At the LDA level, a neutral Se monovacancy in CdHgSeTe in P3m1, trigonal (supercell of 36 atoms) shows a theoretical widest band gap in the vicinity of the Fermi level of 0.243 eV and a theoretical HOMO-LUMO energy gap ΔE_HL of 0.243 eV.

At the WC level, cadmium antimonide (001) in Pbca, orthorhombic (film thickness 17.1 Å) shows a surface energy per unit area of 0.35 J/m².

According to RPBE, SrCu2As2 (101) in I4/mmm, tetragonal (film thickness 11.6 Å) (remark: doubtful: it includes the strain energy of another functional's geometry) has a surface energy per unit area of 0.51 J/m².

According to PBE+D3(BJ), In2SeS in Cm, monoclinic has a V/N of 27.5 Å³ per atom.

At the r2SCAN level, FeB-type hafnium monosilicide (100) (film thickness 3.4 Å) shows a D(E) averaged from about 0.2 eV below to about 0.2 eV above E_F of 0.799 states/eV per atom.

At the PBE level, Fe3Pd (010) in Cmmm, orthorhombic (film thickness 8.4 Å) shows a net magnetic moment μ of 2.13 Bohr magnetons per atom.

At the PBE+D4 level, the (100) surface of ε-Cu3Sb in Pmmn (8.6 Å film) (remark: doubtful: it includes the strain energy of another functional's geometry) shows a surface energy per unit area of 1.27 J/m².

At the PBEsol level, GaAlNAs (11-20) in P3m1, trigonal (film thickness 3.5 Å) shows a theoretical smallest direct gap of 2.182 eV.

According to r2SCAN+rVV10, a sheet of Hf2TiSe6 in C2/m (1 layer) has a theoretical band-gap energy of 0.34 eV.

At the PBE+D3(BJ) level, a 2D form of W2Se3S in Cm, monoclinic (1 monolayer) (remark: doubtful) shows a conduction band minimum below the vacuum level of 3.69 eV.

At the PBEsol level, PtNiZn2 (110) in Pmmm, orthorhombic (film thickness 10.7 Å) shows a D(E) averaged from about 0.2 eV below to about 0.2 eV above E_F of 0.386 states/eV per atom.

At the MACE-MPA-0 (machine-learned potential) level, MoPAs (010) in Cmc21, orthorhombic (film thickness 17.3 Å) shows a surface energy per unit area of 0.79 J/m².